Computed values

crystal & symmetry & system & theory & remark & result & observed \\
\hline
RbKLiP & P-3m1 & - & r2SCAN+rVV10 & - & net magnetic moment μ 0.00 μB/atom & - \\
Sr2Ir & Fm-3m & (111) surface & PBE & - & WF 2.37 eV & - \\
350 °C-annealed GaSb with an AlSb content of 40% and germanium doping of 10^19.1 cm⁻³ (growth conditions: 520 °C, anion share 0, 10^−3 bar hydrogen) & - & - & VASP (PBEsol) & - & log₁₀ of the valence-band hole concentration in cm⁻³ 19.10; log10 dopant solubility [cm^-3] 20.39; dopant supersaturation -0.420 eV & - \\
LiAl3B2O8 & Pmc2_1 & - & r2SCAN & - & energy relative to competing phases 35 meV atom⁻¹ & - \\
BP:Be (N_Be = 10^18.87 cm⁻³, T_growth = 1100 °C, anion share = 0.33) & - & - & VASP (PBEsol with hybrid band edges) & in holes, at the solubility limit & doping limit in cm⁻³ (log10) 18.90 & - \\
PdPtBe2 (100) surface & Fm-3m & - & PBE & - & WF 4.47 eV & - \\
zirconium disilicide (010) surface & Cmcm & - & r2SCAN+rVV10 & - & WF 4.28 eV & ZrSi2 (Cmcm): work function 3.95 eV \\
CaCu5-type YCu5 & P6/mmm & - & r2SCAN & - & E_form -0.19 eV per atom & - \\